Computed values

formula & case & theory & remark & result \\
\hline
gaseous SiF2(NH3) & name: amminedifluorosilicon & G0W0@ωB97X-D3(BJ)//ωB97X-D3(BJ) & - & ionization energy of occupied level 7, counted from the highest, degenerate levels grouped 16.2 eV; ionization energy of occupied level 8, counted from the highest, degenerate levels grouped 18.3 eV; ionization energy of occupied level 9, counted from the highest, degenerate levels grouped 18.9 eV \\
gaseous WCl2(NH2) & name: amidodichlorotungsten & G0W0@ωB97X-D3(BJ)//ωB97X-D3(BJ) & not checked against measurements & ionization energy of occupied level 7, counted from the highest, degenerate levels grouped 12.1 eV; ionization energy of occupied level 8, counted from the highest, degenerate levels grouped 12.6 eV; ionization energy of occupied level 9, counted from the highest, degenerate levels grouped 13.0 eV; ionization energy of occupied level 10, counted from the highest, degenerate levels grouped 13.3 eV; ionization energy of occupied level 11, counted from the highest, degenerate levels grouped 13.7 eV; ionization energy of occupied level 12, counted from the highest, degenerate levels grouped 15.0 eV \\
gaseous GaF(NH2) & name: amidofluorogallium & G0W0@ωB97X-D3(BJ)//ωB97X-D3(BJ) & not checked against measurements & ionization energy of occupied level 7, counted from the highest, degenerate levels grouped 14.4 eV; ionization energy of occupied level 8, counted from the highest, degenerate levels grouped 15.7 eV; ionization energy of occupied level 9, counted from the highest, degenerate levels grouped 16.3 eV; ionization energy of occupied level 10, counted from the highest, degenerate levels grouped 16.9 eV; ionization energy of occupied level 11, counted from the highest, degenerate levels grouped 26.1 eV; ionization energy of occupied level 12, counted from the highest, degenerate levels grouped 27.0 eV \\
gaseous CoH(iPr-amd) & name: (N,N'-diisopropylacetamidinato)hydridocobalt & G0W0@ωB97X-D3(BJ)//ωB97X-D3(BJ) & not checked against measurements & ionization energy of occupied level 7, counted from the highest, degenerate levels grouped 10.7 eV; ionization energy of occupied level 8, counted from the highest, degenerate levels grouped 10.8 eV; ionization energy of occupied level 9, counted from the highest, degenerate levels grouped 10.9 eV; ionization energy of occupied level 10, counted from the highest, degenerate levels grouped 11.1 eV; ionization energy of occupied level 11, counted from the highest, degenerate levels grouped 11.5 eV; ionization energy of occupied level 12, counted from the highest, degenerate levels grouped 12.0 eV \\
gaseous OsBr4 & name: osmium tetrabromide & G0W0@ωB97X-D3(BJ)//ωB97X-D3(BJ) & not checked against measurements; a ground state's spin is unsure & ionization energy of occupied level 7, counted from the highest, degenerate levels grouped 24.3 eV; ionization energy of occupied level 8, counted from the highest, degenerate levels grouped 24.7 eV \\
gaseous Ta(NH2)2 & name: diamidotantalum & G0W0@ωB97X-D3(BJ)//ωB97X-D3(BJ) & not checked against measurements & ionization energy of occupied level 7, counted from the highest, degenerate levels grouped 14.2 eV; ionization energy of occupied level 8, counted from the highest, degenerate levels grouped 16.7 eV; ionization energy of occupied level 9, counted from the highest, degenerate levels grouped 26.1 eV \\
gaseous AsFBr & name: bromofluoroarsenic & G0W0@ωB97X-D3(BJ)//ωB97X-D3(BJ) & not checked against measurements & ionization energy of occupied level 7, counted from the highest, degenerate levels grouped 15.2 eV; ionization energy of occupied level 8, counted from the highest, degenerate levels grouped 15.4 eV; ionization energy of occupied level 9, counted from the highest, degenerate levels grouped 15.7 eV; ionization energy of occupied level 10, counted from the highest, degenerate levels grouped 15.8 eV; ionization energy of occupied level 11, counted from the highest, degenerate levels grouped 19.7 eV; ionization energy of occupied level 12, counted from the highest, degenerate levels grouped 20.3 eV \\
gaseous BH(NMe2)2 & name: bis(dimethylamino)borane & G0W0@ωB97X-D3(BJ)//ωB97X-D3(BJ) & - & ionization energy of occupied level 7, counted from the highest, degenerate levels grouped 14.0 eV; ionization energy of occupied level 8, counted from the highest, degenerate levels grouped 14.8 eV; ionization energy of occupied level 9, counted from the highest, degenerate levels grouped 15.5 eV; ionization energy of occupied level 10, counted from the highest, degenerate levels grouped 16.0 eV; ionization energy of occupied level 11, counted from the highest, degenerate levels grouped 17.4 eV \\